NiTaSi (space group F-43m), under 15 GPa; r2SCAN meta-GGA; lowest Γ-point phonon frequency excluding acoustic modes (imaginary reported as negative): 268.1 cm⁻¹